With DFT-PBEsol, we obtain for MgZnSc4Se8 (F-43m) (-3% biaxial strain in the (001) plane, other dimensions held) (remark: doubtful: the gap is so narrow that the bands may be inverted) an electron effective mass of 0.25 electron masses.
Calculations on LuGaAl2O6 (R3) with RPBE yield an electron effective mass of 0.36 electron masses.
With rev-vdW-DF2, we obtain for Ge2 Sc2 Te5 (P-3m1, no. 164) an electron effective mass of 0.50 electron masses.
Calculations on marcasite-type OsSb2 (ε_[100] = -2%, uniaxial) with DFT (r2SCAN) yield an electron effective mass of 0.75 electron masses.
Calculations on Al4 B3 P7 (Cm, no. 8) with DFT-PBE (remark: doubtful) yield an electron effective mass of 0.34 electron masses.
Calculations on ordered Ga0.5Al1.5O3 (R3, no. 146) ((0001) in-plane biaxial strain of +2.4%) with DFT-PBE yield an electron effective mass of 0.34 electron masses.
Calculations on Ge1 O6 Si2 (C222, no. 21) (under uniaxial strain of +2% in the [100] direction, other dimensions fixed) with DFT-PBEsol yield an electron effective mass of 0.53 electron masses.
With DFT-PBEsol, we obtain for Ag1 Li7 O4 (R-3m, no. 166) an electron effective mass of 0.95 electron masses.
Calculations on O12 P3 Rb1 Sn2 (R-3, no. 148) (under uniaxial strain of +1.6% in the [0001] direction, other dimensions fixed) with DFT (r2SCAN) yield an electron effective mass of 0.50 electron masses.
Calculations on S2 Te1 Zn3 (P3m1, no. 156) with GLLB-SC yield an electron effective mass of 0.18 electron masses.
Calculations on La2 Na2 O10 Zr3 (I4/mmm, no. 139) (at 2 gigapascals) with DFT-PBEsol yield an electron effective mass of 0.79 electron masses.
Calculations on zinc blende AlSb (-4.5% biaxial strain parallel to (001), zero out-of-plane strain) with DFT-PBE yield an electron effective mass of 0.30 electron masses. In the lab, unstrained AlSb (F-43m) shows an electron mass of 0.3 m_e (optical).
Calculations on ordered In0.5Ga0.5S (R3m, no. 160) with vdW-DF-cx yield an electron effective mass of 0.15 electron masses.
With DFT-PBE, we obtain for Ca1 Cl2 (R-3m, no. 166) an electron effective mass of 0.93 electron masses.
With WC, we obtain for Ca2TiSnO6 (P4mm) an electron effective mass of 0.68 electron masses.
Calculations on Cd2 O7 V2 (C2/m, no. 12) with DFT-PBEsol yield an electron effective mass of 1.45 electron masses.